Simulation summary

According to r2SCAN, Ti₃Na₂O₇ in P2₁/m has a crystallographic density Dx of 3.46 g/cm³, an energy above the convex hull of competing phases of 8 meV per atom and a cohesive energy (E_coh) of 6.03 eV per atom. As measured, it has a density of 3.507 g/cm³. According to r2SCAN, Fe₄PrB₄ in P4₂/n has a crystallographic density Dx of 6.86 g/cm³, an energy above the convex hull of competing phases of 53 meV per atom and a DOS at EF of 0.43 per eV per atom.